Calculated properties

a-Ga2O3, O atom (neighbours Ga at 1.84 Å (which has 4 O), Ga at 1.91 Å (3 O), Ga at 1.91 Å (5 O); 2.94 Å from the defect) at an O vacancy (charge +1; the missing O was bonded to 3 Ga; nearest metals Ga at 1.7 Å, Ga at 2.3 Å, Ga at 3.1 Å, Ga at 3.3 Å and Ga at 3.6 Å) by HSE06 on r²SCAN geometries (remark: a learned potential made the glass; this form is never the stable one in HSE06) → s-orbital spin population in the atom's PAW sphere 0.007 electrons, p-orbital spin population in the atom's PAW sphere 0.046 electrons
amorphous SiO2 surface with OH at an areal density of 4.1 nm⁻², Si atom (in C8H11O2Si; bonded to 2 O and C, and to O of the surface) of the adsorbed product of the step O-H* + SiPh(OMe)3 → O-SiPh(OMe)2* + MeOH, surface coverage 0.69 nm⁻² by r²SCAN on r²SCAN+rVV10 geometries (remark: one small patch, and a learned potential made the glass; the surface is metastable, as it has a lower form; the product may have lower forms) → Bader effective charge of silicon in the ground state 3.10 e, Bader atomic charge q(Si) in the core-hole final state, hole charge counted 2.93 e, Bader electron gain ΔN of the adsorbate in response to core ionization (overestimates the transferred charge) 0.20
gaseous NbCl4(NHMe)⁻, doublet, anion of: tetrachloro(methylamido)niobium by ωB97X-D3(BJ) → maximum Hirshfeld net spin (α − β) at any one chlorine centre 0.06, Hirshfeld spin population on the methylamido ligand 0.05
monoclinic HfO2, point defect Sn_Hf, direction-averaged, defect charge -2, carrier-phonon scattering not included by PBEsol (partly with r²SCAN force constants) + T-matrix and Boltzmann transport (remark: the same calculation in r2SCAN missed its lab check on dopants that give free carriers; the defect's scattering is probably a little low; the host's anharmonic force constants fit less well than usual) → defect concentration nd that lowers κL by 10% at 300 K 5.4e+19 cm^-3, defect concentration nd that lowers κL by 50% at 300 K 7.6e+20 cm^-3
rearranged configuration of F-bearing a-Al2O3 after HF adsorption at 1.8 molecules/nm², removal of one surface atom as H2O(g), periodic surface cell, 1.11 nm² in area by r²SCAN+rVV10 (remark: not checked against measurements; a rebuilt layer, which a real surface needn't reach; an upper bound; one patch of a glass that a learned potential made) → ΔE_rem (minimum over sites found, any ligands supplied by the surface) 1.71 eV
Si3N4, recoiling N atom, β-Si3N4 structure, on a threefold axis, bonded to 3 Si, 182-atom cell at 0 K, kicked along [-0.81 1 -0.19 -0.42], 18° from pointing at a bonded neighbour, on a line that passes 0.6 Å from the Si atom 1.6 Å ahead, one trajectory after a recoil of 32.6 eV by HSE06 on r²SCAN geometries (remark: not checked against measurements) → excess potential energy ΔE_pot over the pristine lattice at the trajectory's highest-energy snapshot 26.36 eV
GaAs [F-43m], under hydrostatic tension by RPBE (remark: not checked against measurements) → first-peak true stress of the perfect crystal under hydrostatic tensile loading 8.30 GPa, average engineering linear strain at the stress maximum 14 %
a-InGaZnO (In:Ga:Zn = 4:2:3), O atom (bonded to 2 In and 1 Ga; 3.80 Å from the defect) at an O vacancy (charge 0; the missing O was bonded to 3 In and 1 Zn; nearest metals In at 1.7 Å, In at 2.1 Å, Zn at 2.4 Å, In at 2.7 Å and Zn at 3.1 Å) by r2SCAN (remark: such values missed their lab check; a learned potential made the glass; it may ionize in a larger cell) → C_Q(¹⁷O) 5.11 MHz, quadrupole asymmetry parameter η 0.10
clean molybdenum (110) surface, reaction Ru(tmm)(CO)3 → Ru(tmm)(CO)2* + CO* (Ru(tmm)(CO)3 = tricarbonyl(trimethylenemethane)ruthenium) at a full inhibitor layer of acetic acid (bound by AcOH → C2H3O* + O* + ½ H2; 3.9 per nm²), less one molecule per cell,, 1.54 nm² of surface per supercell by rev-vdW-DF2//r²SCAN+rVV10 (remark: not checked against measurements; the inhibitors move aside, over an unknown barrier) → adsorbed-product state energy with respect to the isolated reactants -0.82 eV
F-adsorbed TiN(100) (θ = 1.4 F/nm², initially adsorbate-free surface), reaction F(g) → F(surface), periodic surface cell, 0.71 nm² in area by RPBE//r²SCAN+rVV10 (remark: not checked against measurements) → average ΔE of reaction over the coverage range from zero to the present coverage -5.11 eV
two-atom system of uncharged Si and Zr in free space, lowest-energy electronic state found by scalar-relativistic r²SCAN → excitation energy from the lowest to the next electron configuration found at 0.5 Å 0.73 eV, excitation energy from the lowest to the next electron configuration found at 0.9 Å 0.08 eV, excitation energy from the lowest to the next electron configuration found at 1 Å 0.71 eV, excitation energy from the lowest to the next electron configuration found at 1.1 Å 0.55 eV, excitation energy from the lowest to the next electron configuration found at 1.2 Å 0.20 eV, excitation energy from the lowest to the next electron configuration found at 1.3 Å 0.21 eV
tetragonal BaTiO3 [P4mm], Co on Ba's site by r2SCAN (remark: the perfect host is probably unstable at 0 K) → QTAIM charge of the Co atom with the defect in the +2 charge state 1.61 e, QTAIM charge of the Co atom with the defect in the +1 charge state 1.44 e, QTAIM charge of the Co atom with the defect in the 0 charge state 1.30 e
CoSb2 [Pnnm], structure optimized with r2SCAN, axes chosen so that b > a > c by HSE06 + Boltzmann transport with a constant relaxation time (remark: the same calculation in r2SCAN missed its lab check on Hall coefficients for a constant mean free path; a component's sign depends on the scattering that is assumed; so anisotropic that a polycrystal's value can lie far from the mean) → ordinary RH (B ∥ a, B → 0, 295 K) -0.550 ×10⁻¹⁰ m³/C, ordinary low-field Hall coefficient RH for B ∥ b at 295 K (negative for electrons) -0.478 ×10⁻¹⁰ m³/C, ordinary weak-field Hall coefficient at 295 K with the field along the c axis (negative for electron-like carriers) 15.9 ×10⁻¹⁰ m³/C, direction-averaged ordinary low-field Hall coefficient RH at 295 K (negative for electrons) 4.96 ×10⁻¹⁰ m³/C
CH3CH(CH)NCHCNC(CH2)CH2(ads) → CH3CH(C)NCHCNC(CH2)CH2(ads) + H(ads) on the Ni(111) surface by rev-vdW-DF2 → C-H bond length in the transition state (breaking bond) 1.49 Å, modulus of the imaginary harmonic frequency of the transition structure on a rigid slab 850 cm^-1, transition-state net Bader charge of the adsorbate -1.22 e, ZPE correction to the forward barrier -0.15 eV
Si, (S_Si–C_Si) defect complex, charge +1, C3v symmetry, local vibrational mode: the only one, 2-fold degenerate by r2SCAN → KE(defect C)/KE(mode) 0.80, largest single-atom fractional contribution to the mode kinetic energy among the 3 Si neighbors 1.91 Å away from the C of the defect 0.07, fraction of the mode's kinetic energy on a Si atom 1.91 Å from the defect's C atom (2nd largest fraction among 3 such atoms) 0.06, 3rd largest fractional contribution to the mode kinetic energy among the 3 Si neighbors 1.91 Å away from the C of the defect 0.06
a-InGaZnO (In:Ga:Zn = 2:1:1), Zn atom (bonded to 4 O; 3.74 Å from the defect) at an O vacancy holding two H (charge +2; as one H on metal and a hydroxyl; the missing O was bonded to 1 In, 1 Ga and 1 Zn; nearest metals Ga at 1.8 Å, Zn at 2.1 Å, In at 2.1 Å, Ga at 3.0 Å and Zn at 3.6 Å) by LAK on r²SCAN geometries (remark: such values missed their lab check; a learned potential made the glass; includes a lasting rearrangement of the glass) → ⁶⁷Zn NMR quadrupolar coupling parameter C_Q 26.5 MHz
amorphous InGaZnO4 of low density (5.24 g/cm³), O atom (bonded to 1 Ga and 2 Zn at 1.82 to 1.96 Å), defect-free, quenched sample 3 by HSE06 on r²SCAN geometries (remark: such values missed their lab check; a learned potential made the glass) → C_Q(¹⁷O) 4.66 MHz
gaseous AlH2Br, name: bromodihydridoaluminium by r²SCAN-D4//ωB97X-D3(BJ) (remark: not checked against measurements) → electron affinity (vertical) 0.38 eV, adiabatic electron affinity 0.88 eV, vertical detachment energy (VDE) of the anion 1.73 eV
Si-O bond breaking by HF in the water-solvated Si(CH3)3-OH cluster model of a low-permittivity organosilicate, adduct-free direct pathway, 1 M etchant, 3 added explicit waters by r²SCAN-D4/SMD//B3LYP-D4 (remark: this method missed its lab check) → Gibbs free energy of association of the separated reactants into the reactant complex at 25 °C 19.9 kJ mol⁻¹, relative free energy of the TS (Si-F formation and Si-O cleavage, separated reactants = 0, 25 °C) 97.8 kJ mol⁻¹, product-complex free energy at 25 °C, referenced to the free reactants 2.7 kJ mol⁻¹
YAG (Y3Al5O12), point defect Si_O by HSE06 (remark: the host's gap may be too narrow) → charge-state transition level (2+/4+) referenced to the VBM 3.80 eV, charge-state transition level (2+/4+) under the CBM 2.49 eV, charge-state transition level (0/2+) referenced to the VBM 4.50 eV, charge-state transition level (0/2+) under the CBM 1.79 eV, charge-state transition level (2-/0) referenced to the VBM 5.25 eV, charge-state transition level (2-/0) under the CBM 1.05 eV
Ca-doped polar orthorhombic ZrO2 (Pca2₁) with Ca on 3.12% of cation sites and charge-compensating vacancies on 1.56% of O sites, (111) epitaxial film, biaxial strain of -1%, alloy modelled by one Zr31CaO63 SQS, spatially uniform switching where the spacer layers turn polar and the polar layers turn into spacers by r²SCAN+rVV10 → mean anion displacement relative to the cations 0.550 Å, mean effective charge of an anion over its switching displacement -1.98 e
substrate-free 1L-WSi2N4 with one adsorbed O atom by dielectric-dependent range-separated hybrid r²SCAN (remark: an unsure charge correction; such values missed their lab check) → charge-state transition level (2-/-) referenced to the VBM 1.94 eV, charge-state transition level (2-/-) under the CBM 1.32 eV, vacuum-aligned ε(-1/-2) -3.85 eV
AlN(10-10), with one OH on each top Al and one H on each top N, after adsorbing 4.3 HCl per nm², periodic surface cell, 0.93 nm² in area by r²SCAN+rVV10 (remark: a rebuilt layer, which a real surface needn't reach; from a provisional projection; the starting surface has a lower form) → mean H-N ICOHP for added hydrogen bonded to 1 N -9.16 eV, average H–N ICOBI of added H atoms coordinated to 1 N 0.82
gaseous B(OH)2, name: dihydroxoboron by ωB97M-V without VV10//ωB97X-D3(BJ) → total dipole moment 1.58 D
F-covered bixbyite In2O3(111) with 3.4 F atoms per nm², reaction In* + 3 F* + 3 Ga(NMe2)3(g) → In vacancy + In(NMe2)3(g) + 3 GaF(NMe2)2(g) at a top In atom (originally bonded to 3 O and 3 F), periodic surface cell, 1.78 nm² in area by HSE06-D3(BJ)//r²SCAN+rVV10 (remark: r2SCAN+rVV10 missed its lab check on which materials etch) → energy of the overall reaction per atom removed 5.73 eV
monoclinic ZrO2 [P2_1/c], point defect Bi_Zr by r²SCAN with HSE06 band edges (remark: spin-orbit coupling matters here, and is left out; the host's gap may be too narrow; this method missed its lab check) → charge-state transition level (-/+) referenced to the VBM 1.98 eV, charge-state transition level (-/+) under the CBM 3.23 eV
interstitial O in non-crystalline Ga-Zn oxide of metal ratio Ga:Zn = 1:5, site with a peroxo group for q = 0, binding Ga (1.94 Å) and two Zn (2.05, 2.23 Å) through one O, and two Zn (1.97, 2.14 Å) through the other by DD-PBE0 (remark: a learned potential made the glass; not checked against measurements, and a related check on crystals missed; a single hole may be bound too weakly; one site in one model; a lower form of another sort isn't counted) → correlation energy U -0.62 eV
gas-phase dissociation GeMe3(CF3) → GeMe2(CF3) + CH3 by r²SCAN-D4//ωB97X-D3(BJ) (remark: not checked against measurements) → 0 K bond dissociation energy 3.21 eV
O substituting for one Ta atom at a depth of 4.0 Å in Al-terminated Al3Ta(110), off-site relaxation of O by r²SCAN+rVV10 on rescaled rev-vdW-DF2 geometries (remark: the same calculation in rev-vdW-DF2 missed its lab check on pure metals) → formation energy of substitutional O on the Ta site relative to H2O(g) − H2(g) and Ta(s) 0.97 eV
indium zinc oxide (amorphous, 5 In per 1 Zn), In atom (with a share of the trapped electrons; neighbours O at 2.10, 2.19, 2.32, 2.34 and 2.47 Å; nearest metal In at 2.84 Å; 2.22 Å from the defect) at an O vacancy (charge 0; the missing O was bonded to 4 In; nearest metals In at 2.1 Å, In at 2.2 Å, In at 2.6 Å, In at 2.7 Å and Zn at 3.3 Å) by HSE06 on r²SCAN geometries (remark: such values missed their lab check, which had only other elements; a learned potential made the glass; the structure isn't a minimum in HSE06) → ¹¹⁵In quadrupolar coupling constant C_Q -270 MHz, quadrupole asymmetry parameter η 0.87
Mo(NH)(OH)* → Mo(OH)N* + H* on the Mo/N-terminated β-Mo2N(001) surface by r²SCAN+rVV10//rev-vdW-DF2 (remark: the same calculation in rev-vdW-DF2 missed its lab check) → activation energy (Ea) relative to the adsorbed reactant state 1.29 eV
gaseous AsI2⁻, singlet, anion of: arsenic diiodide by ωB97X-D3(BJ) (remark: a ground state's spin is unsure) → zero-point energy correction 0.033 eV